Crystal, System, Functional, Remark, Result
"HF-exposed hydroxylated m-ZrO2(001) (starting surface 7.5 bridging OH/nm², HF uptake 0.9 per nm²)", 1.07 nm² cell, r2SCAN+rVV10, -, "q_F from Bader charge analysis, averaged over added F with 1 Zr in the first coordination shell -0.76 e; average F–Zr distance for added F with 1 bonded Zr neighbours 2.001 Å"
"initially bare tetragonal SrTiO3(001), TiO2-ended, after replacing 7.4 O per nm² by S", 1.21 nm² cell, r2SCAN+rVV10, "a rebuilt layer, which a real surface needn't reach", "q_S from Bader charge analysis, averaged over added S with 2 Ti in the first coordination shell -0.97 e; average S–Ti distance for added S with 2 bonded Ti neighbours 2.328 Å"
"initially bare Nb(110), after adsorbing 26.1 H per nm²", 0.92 nm² cell, r2SCAN+rVV10, -, "q_H from Bader charge analysis, averaged over added H with 3 Nb in the first coordination shell -0.58 e; average H–Nb distance for added H with 3 bonded Nb neighbours 2.028 Å"
"partially Cl-substituted Ge(110):H (one H per top Ge atom, 6.6 H nm⁻² exchanged for Cl)", 1.36 nm² cell, r2SCAN+rVV10, -, "q_Cl from Bader charge analysis, averaged over added Cl with 1 Ge in the first coordination shell -0.52 e; average Cl–Ge distance for added Cl with 1 bonded Ge neighbours 2.158 Å"
"initially bare rutile SnO2(110), after replacing 1.6 O per nm² by S", 1.29 nm² cell, r2SCAN+rVV10, sensitive to the slab's thickness, "q_S from Bader charge analysis, averaged over added S with 2 Sn in the first coordination shell -0.86 e; average S–Sn distance for added S with 2 bonded Sn neighbours 2.403 Å"
initially unpassivated rhodium (111) surface with chlorine adsorbed to an areal density of 12.1 atoms/nm², 0.75 nm² cell, r2SCAN+rVV10, "a rebuilt layer, which a real surface needn't reach; r2SCAN+rVV10's magnetism here may be an artefact", "q_Cl from Bader charge analysis, averaged over added Cl with 2 Rh in the first coordination shell -0.36 e; average Cl–Rh distance for added Cl with 2 bonded Rh neighbours 2.360 Å"
"W(110), with half a layer of O in threefold hollows (2×1), after adsorbing 7.1 F per nm²", 1.13 nm² cell, r2SCAN+rVV10, "a rebuilt layer, which a real surface needn't reach", "q_F from Bader charge analysis, averaged over added F with 2 W in the first coordination shell -0.68 e; average F–W distance for added F with 2 bonded W neighbours 2.107 Å"
OH-terminated Si(111) face (OH:Si = 1:1 in the top layer) after 5.2 OH per nm² are replaced by Cl, 1.15 nm² cell, r2SCAN+rVV10, -, "q_Cl from Bader charge analysis, averaged over added Cl with 1 Si in the first coordination shell -0.76 e; average Cl–Si distance for added Cl with 1 bonded Si neighbours 2.074 Å"
"MgO(111) pre-hydroxylated to 13.1 bridging OH/nm², with 13.1 OH/nm² subsequently displaced by F", 0.92 nm² cell, r2SCAN+rVV10, -, "q_F from Bader charge analysis, averaged over added F with 3 Mg in the first coordination shell -0.90 e; average F–Mg distance for added F with 3 bonded Mg neighbours 1.964 Å"
"(100) face of cubic TaN carrying 2.6 adsorbed hydrogen atoms per nm², with no adsorbates beforehand", 0.77 nm² cell, r2SCAN+rVV10, r2SCAN+rVV10's magnetism here may be an artefact; the starting surface has a lower form, "q_H from Bader charge analysis, averaged over added H with 1 Ta in the first coordination shell -0.49 e; average H–Ta distance for added H with 1 bonded Ta neighbours 1.792 Å"
initially clean GaAs(110) after adsorption of 11.8 F atoms per nm², 1.35 nm² cell, r2SCAN+rVV10, "a rebuilt layer, which a real surface needn't reach", "q_F from Bader charge analysis, averaged over added F with 2 Ga in the first coordination shell -0.76 e; average F–Ga distance for added F with 2 bonded Ga neighbours 1.914 Å"
NH2-functionalized reconstructed α-cristobalite SiO2(101) after adsorbing 3.7 HF per square nanometre, 1.63 nm² cell, r2SCAN+rVV10, "the surface is metastable, as it has a lower form", "q_H from Bader charge analysis, averaged over added H with 1 N in the first coordination shell 0.40 e; average H–N distance for added H with 1 bonded N neighbours 1.018 Å"
"AlN(0001) at 3 F per 4 top-layer Al, in which 6.0 N atoms per nm² have each been replaced by 3 F", 1.00 nm² cell, r2SCAN+rVV10, "a rebuilt layer, which a real surface needn't reach; the polar slab has an unscreened field", "mean atoms-in-molecules (AIM) charge on added F attached to 2 Al and sitting more than 0.6 Å below the highest of them -0.92 e; average distance between added F and its bonded Al neighbors (2 in all, at least one more than 0.6 Å above it) 1.810 Å"
4H-SiC(11-20) dosed from the pristine state to 3.7 adsorbed HBr per nm², 1.07 nm² cell, r2SCAN+rVV10, -, "q_Br from Bader charge analysis, averaged over added Br with 1 Si in the first coordination shell -0.72 e; average Br–Si distance for added Br with 1 bonded Si neighbours 2.253 Å"
initially unpassivated gold (100) surface with fluorine adsorbed to an areal density of 0.7 atoms/nm², 1.34 nm² cell, r2SCAN+rVV10, -, "q_F from Bader charge analysis, averaged over added F with 2 Au in the first coordination shell -0.65 e; average F–Au distance for added F with 2 bonded Au neighbours 2.201 Å"
"fluorinated wurtzite-phase ZnO(10-10) in a rearranged configuration carrying F, with O atoms replaced at an areal density of 4.5 nm⁻², each by 2 F", 1.34 nm² cell, r2SCAN+rVV10, "a rebuilt layer, which a real surface needn't reach", "mean atoms-in-molecules (AIM) charge on added F attached to 3 Zn and sitting more than 0.6 Å below the highest of them -0.78 e; average distance between added F and its bonded Zn neighbors (3 in all, at least one more than 0.6 Å above it) 2.076 Å"
"slab of GaN(0001) passivated with NH2 on ¾ of its uppermost Ga atoms and NH3 on the remaining ¼, at an added HCl coverage of 3.8 per nm²", 1.05 nm² cell, r2SCAN+rVV10, "a rebuilt layer, which a real surface needn't reach; the polar slab has an unscreened field", "q_H from Bader charge analysis, averaged over added H with 1 N in the first coordination shell 0.42 e; average H–N distance for added H with 1 bonded N neighbours 1.033 Å"
"initially bare Ag(111), after adsorbing 3.5 N per nm²", 0.86 nm² cell, r2SCAN+rVV10, "a rebuilt layer, which a real surface needn't reach", "q_N from Bader charge analysis, averaged over added N with 4 Ag in the first coordination shell -0.92 e; average N–Ag distance for added N with 4 bonded Ag neighbours 2.123 Å"